Simulation summary

HSE06 ΔSCF on r²SCAN+rVV10 geometries predicts that a Hf atom (in Cl2HHfO2; bonded to 2 O and 2 Cl, and to 2 O of the surface) of the adsorbed product of the step O-HfCl3* + H2O2 → O-HfCl2(OOH)* + HCl (earlier: HfCl4 binds at O-H and loses Cl as HCl) on α-cristobalite SiO2(101) with 4.9 single silanols per nm² (coverage 0.61 per nm²) (remark: its lab check passed, but had no case like this; its calibration, in a metal, may not carry over; the product may have lower forms; less sure for a transition metal in a compound) has a Hf 4f7/2 binding energy (referenced to the vacuum level of the adsorbate-free surface, calibrated to one measured line) of 23.27 eV.

r²SCAN+rVV10 gives the removal of one surface atom as InCl(g) on initially clean InP(110) after adsorption of 16.3 Cl atoms per nm² (1.47 nm^2 surface supercell) (remark: not checked against measurements; a rebuilt layer, which a real surface needn't reach; an upper bound) a ΔE_removal at the most favorable site found, with any ligands drawn from the surface of 2.80 eV.

LDA on r²SCAN+rVV10 geometries predicts that an unsupported c-ZrO2(111) film (P-43m, 3 cation layers) (no adsorbates, symmetry imposed) (remark: not checked against measurements; keeps its phase only while its symmetry is held) has a surface formation energy (mean of both faces) of 1.4 J m⁻², a ΔE_tot w.r.t. the bulk P21/c phase of 706.4 meV per cation and an unsigned vacuum potential jump ΔV_vac between opposite faces of 0.05 eV.

LAK on r²SCAN geometries predicts that a Ga atom (neighbours O at 1.81, 1.90, 1.92 and 2.03 Å; nearest metal Ga at 2.84 Å; 2.18 Å from the defect) at an O vacancy holding one H (charge 0; as H on metal; the missing O was bonded to 2 Ga; nearest metals Ga at 1.2 Å, Ga at 2.2 Å, Ga at 3.2 Å, Ga at 3.5 Å and Ga at 3.5 Å) in amorphous Ga2O3 (remark: a learned potential made the glass; this form is never the stable one in HSE06) has a s-like net spin within the atom's PAW radius of 0.009 electrons, an atomic p spin population (PAW sphere) of 0.014 electrons and a d-orbital spin population in the atom's PAW sphere of 0.008 electrons.

CCSD(T)//ωB97X-D3(BJ) gives the gas-phase ion-pair formation e⁻ + SiMe3(NHSiMe3) → SiMe3⁺ + NHSiMe3⁻ + e⁻ (remark: not checked against measurements) a reaction threshold energy from thermochemistry at 0 K of 9.38 eV.

r²SCAN ΔSCF on r²SCAN+rVV10 geometries predicts that an F atom (bonded to C; one of 6 alike) of intact adsorbed hexafluorobutadiene on Ru(0001) with a quarter monolayer of atomic oxygen adsorbed at hcp hollows in a (2×2) arrangement (surface coverage 0.99 nm⁻²) (remark: its lab check passed, but had no case like this; at best metastable, as a reacted form is lower; a bond of the surface opens) has a F 1s binding energy (referenced to the Fermi level, calibrated to one measured line) of 685.34 eV.

transition-state theory on optB88-vdW//r²SCAN+rVV10 predicts that the reaction [C4H7O2]* + Ru(tmm)(CO)3 → [C4H7O2]Ru(tmm)(CO)2* + CO (Ru(tmm)(CO)3 = tricarbonyl(trimethylenemethane)ruthenium) at a full inhibitor layer of butanoic acid (bound by nPrCOOH + NH2* → C4H7O2* + NH3; 4.3 per nm²) on a-Si3N4 surface bearing 4.3 NH2 groups and 4.3 NH groups per nm² (surface cell area 1.16 nm², p = 10 Pa) (remark: not checked against measurements; its edge-sharing tetrahedra may be unusually reactive; one patch of a glass that a learned potential made; the slab has a lower form; with estimated vibrations) has a log10 of the site-normalised net rate (s⁻¹) at 150 °C, parallel reactions not considered of -18.7, a log10 of the site-normalised net rate (s⁻¹) at 250 °C, parallel reactions not considered of -15.2 and a log10 of the site-normalised net rate (s⁻¹) at 350 °C, parallel reactions not considered of -12.8.

DD-RSH-CAM predicts that the point defect Au_In in zinc blende InAs (remark: spin-orbit coupling matters here, and is left out; may be too deep; less sure for a partly filled d or f shell; this method missed its lab check) has a (−1/0) CTL above the VBM of 0.33 eV and a (−1/0) CTL below the CBM of 0.21 eV.